First-principles data

Zn₂Sn₂As₃P [C2, monoclinic] by r²SCAN+SOC → valence split off energy 0.25 eV, valence spin splitting 9 meV, valence spin splitting coefficient α 0.78 eV Å, conduction spin splitting 2 meV, conduction spin splitting coefficient α 0.40 eV Å
Na3NbSe4 [P-43m] by r²SCAN+SOC → valence split off energy 0.17 eV, valence spin splitting 0.00 meV, conduction spin splitting 0.00 meV
WSI [F4̄3m, cubic] by r²SCAN+SOC → valence split off energy 0.27 eV, valence spin splitting 0.00 meV, conduction spin splitting 0.00 meV, conduction spin splitting coefficient α 0.07 eV Å
Cs₄Y₃ScSe₈ [R3̄m, rhombohedral] by r²SCAN+SOC → valence split off energy 0.41 eV, valence spin splitting 0.00 meV, valence spin splitting coefficient α 0.00 eV Å, conduction spin splitting 0.00 meV, conduction spin splitting coefficient α 0.00 eV Å
CsLiZnTe₂ [I4̄m2, tetragonal] by r²SCAN+SOC → valence split off energy 0.84 eV, valence spin splitting 0.00 meV, valence spin splitting coefficient α 0.06 eV Å, conduction spin splitting 0.00 meV, conduction spin splitting coefficient α 0.22 eV Å
α-lithia by r²SCAN+SOC → valence split off energy 0.033 eV, valence spin splitting 0.00 meV, valence spin splitting coefficient α 0.00 eV Å, conduction spin splitting 0.00 meV, conduction spin splitting coefficient α 0.00 eV Å
Rb₂KIrF₆ [C2/m, monoclinic] by r²SCAN+SOC → valence split off energy 0.76 eV, valence spin splitting 0.00 meV, valence spin splitting coefficient α 0.00 eV Å, conduction spin splitting 0.00 meV, conduction spin splitting coefficient α 0.00 eV Å
CaYAsSe [R3m, rhombohedral] by r²SCAN+SOC → valence split off energy 0.31 eV, valence spin splitting 0.00 meV, conduction spin splitting 0.00 meV, conduction spin splitting coefficient α 0.12 eV Å
KRa2IO6 [Fm-3m] by r²SCAN+SOC → valence split off energy 0.018 eV, valence spin splitting 0.00 meV, valence spin splitting coefficient α 0.00 eV Å, conduction spin splitting 0.00 meV, conduction spin splitting coefficient α 0.00 eV Å
Ca₅MgSe₆ [C2/m, monoclinic] by r²SCAN+SOC → valence split off energy 0.40 eV, valence spin splitting 0.00 meV, valence spin splitting coefficient α 0.00 eV Å, conduction spin splitting 0.00 meV, conduction spin splitting coefficient α 0.00 eV Å
HgCd₃Se₄ [P4̄3m, cubic] by r²SCAN+SOC → valence split off energy 0.32 eV, valence spin splitting 3 meV, conduction spin splitting 0.00 meV
CaAgSb [F4̄3m, cubic] by r²SCAN+SOC → valence split off energy 0.57 eV, valence spin splitting 0.00 meV, conduction spin splitting 7 meV, conduction spin splitting coefficient α 0.24 eV Å